Calculated properties

Sr2CaMgCu4As4 in C2/m, on the lattice of Sr2CaMgCu4P4; DFT-PBEsol; density of states N(E) averaged over approximately EF ± 0.4 eV: 0.155 states/eV per atom
Sb3Te4 in R-3m, under 4.5 GPa pressure; HSE06+D3(BJ); computed Eg: 0.00 eV
intermetallic YGaSn in P6/mmm; SevenNet-0 (machine-learned potential) (remark: doubtful: it relaxed to a cell whose proportions differ from the given one's by over 8%); E_f: -0.43 eV per atom
cadmium zinc oxide CdZn2O3 in P3m1; MACE-MPA-0 (machine-learned potential); cell volume per atom: 13.8 Å³ per atom
barium strontium titanium oxide BaSr2Ti3O9 in P4/mmm, (100) in-plane biaxial strain of +3%; MACE-MPA-0 (machine-learned potential); cell volume per atom: 13.0 Å³ per atom
intermetallic Co6Pt2FeNi in Amm2; GAM (remark: doubtful: it includes the strain energy of another functional's geometry); E_f: 0.05 eV per atom
Be3Cd5S7Te in Cm; MACE-MPA-0 (machine-learned potential); cell volume per atom: 22.1 Å³ per atom
intermetallic Ta3NbRu4 in I4/mmm, under uniaxial strain of -0.8% in the [110] direction; revTPSS; computed Eg: 0.00 eV